First-principles data

When monoclinic RbK2Cu2Cl6 [C2/m] is calculated with r2SCAN+U+rVV10, the Cl 3p orbital occupancy per atom is 5.7 and the occupied Cl 3p band center relative to the Fermi level is -2.67 eV.
When BaPd6Ga12 [R-3m] is calculated with r²SCAN, the Ba 5p orbital occupancy per atom is 5.9, the occupied Ba 5p band center relative to the Fermi level is -13.91 eV, the Pd 4d orbital occupancy per atom is 9.2, the occupied Pd 4d band center relative to the Fermi level is -3.90 eV, the Ga 4s orbital occupancy per atom is 1.1 and the occupied Ga 4s band center relative to the Fermi level is -6.58 eV.
We ran r²SCAN on orthorhombic BaPtGa4 [Cmcm] and found that its Ga 4p orbital occupancy per atom is 2.1 and its occupied Ga 4p band center relative to the Fermi level is -2.99 eV.
When rhombohedral Ca2Co7 [R-3m] is calculated with r²SCAN, the Co 3d orbital occupancy per atom is 7.8 and the occupied Co 3d band center relative to the Fermi level is -2.72 eV.
We ran r²SCAN on tetragonal NbNiIrAl [I-4m2] and found that its Nb 4d orbital occupancy per atom is 4.3, its occupied Nb 4d band center relative to the Fermi level is -3.42 eV, its Ni 3d orbital occupancy per atom is 8.8, its occupied Ni 3d band center relative to the Fermi level is -2.48 eV, its Ir 5d orbital occupancy per atom is 8.0 and its occupied Ir 5d band center relative to the Fermi level is -3.79 eV.
When C6H9ClN4O5 [P-1] is calculated with r2SCAN+rVV10, the N 2p orbital occupancy per atom is 3.3, the centre of gravity of the occupied N 2p states with respect to the top of the valence band is -6.16 eV, the Cl 3p orbital occupancy per atom is 1.4 and the centre of gravity of the occupied Cl 3p states with respect to the top of the valence band is -8.93 eV.
We ran r2SCAN+U on triclinic Mn5Ti(PO4)6 [P1] and found that its Mn 3d orbital occupancy per atom is 4.9, its centre of gravity of the occupied Mn 3d states with respect to the top of the valence band is -3.38 eV, its Ti 3d orbital occupancy per atom is 1.9, its centre of gravity of the occupied Ti 3d states with respect to the top of the valence band is -4.93 eV, its P 3p orbital occupancy per atom is 1.0 and its centre of gravity of the occupied P 3p states with respect to the top of the valence band is -5.98 eV.
When triclinic C9H11O3N [P1] is calculated with r2SCAN+rVV10, the C 2p orbital occupancy per atom is 2.7, the centre of gravity of the occupied C 2p states with respect to the top of the valence band is -5.47 eV, the H 1s orbital occupancy per atom is 0.6, the centre of gravity of the occupied H 1s states with respect to the top of the valence band is -6.22 eV, the O 2p orbital occupancy per atom is 4.5 and the centre of gravity of the occupied O 2p states with respect to the top of the valence band is -4.65 eV.
When trigonal PbUCl6 [P-31c] is calculated with r2SCAN+U, the Cl 3p orbital occupancy per atom is 5.3 and the centre of gravity of the occupied Cl 3p states with respect to the top of the valence band is -2.40 eV.
We ran r²SCAN on hexagonal YSc6Zr2 [P-6m2] and found that its Y 4d orbital occupancy per atom is 2.3, its occupied Y 4d band center relative to the Fermi level is -1.18 eV, its Sc 3d orbital occupancy per atom is 1.8, its occupied Sc 3d band center relative to the Fermi level is -0.91 eV, its Zr 4d orbital occupancy per atom is 3.1 and its occupied Zr 4d band center relative to the Fermi level is -1.17 eV.
We ran r²SCAN on monoclinic NaLa(SeO3)2 [P21/c] and found that its O 2p orbital occupancy per atom is 4.8 and its centre of gravity of the occupied O 2p states with respect to the top of the valence band is -2.46 eV.
When monoclinic TaNbWMo3 [P21/m] is calculated with r²SCAN, the Ta 5d orbital occupancy per atom is 3.9, the occupied Ta 5d band center relative to the Fermi level is -2.24 eV, the Nb 4d orbital occupancy per atom is 4.3, the occupied Nb 4d band center relative to the Fermi level is -2.12 eV, the W 5d orbital occupancy per atom is 4.9 and the occupied W 5d band center relative to the Fermi level is -2.65 eV.
When MnSn5Cl12 [C2/m] is calculated with r2SCAN+U+rVV10, the Mn 3d orbital occupancy per atom is 5.2, the centre of gravity of the occupied Mn 3d states with respect to the top of the valence band is -3.11 eV, the Sn 5s orbital occupancy per atom is 2.0, the centre of gravity of the occupied Sn 5s states with respect to the top of the valence band is -4.53 eV, the Sn 5p orbital occupancy per atom is 1.3 and the Cl 3p orbital occupancy per atom is 5.5.
We ran r²SCAN on monoclinic YMg11Cu [C2/m] and found that its Y 4d orbital occupancy per atom is 2.8, its occupied Y 4d band center relative to the Fermi level is -1.13 eV, its Cu 3d orbital occupancy per atom is 9.9 and its occupied Cu 3d band center relative to the Fermi level is -2.98 eV.
We ran r²SCAN on YScIrAg [F-43m] and found that its Ag 4d orbital occupancy per atom is 9.7 and its occupied Ag 4d band center relative to the Fermi level is -5.63 eV.
When hexagonal Na3LuSi2O7 [P63/m] is calculated with r²SCAN, the Lu 5d orbital occupancy per atom is 1.2, the centre of gravity of the occupied Lu 5d states with respect to the top of the valence band is -2.65 eV, the Lu 4f orbital occupancy per atom is 14, the centre of gravity of the occupied Lu 4f states with respect to the top of the valence band is -1.17 eV, the Si 3p orbital occupancy per atom is 0.9 and the centre of gravity of the occupied Si 3p states with respect to the top of the valence band is -3.65 eV.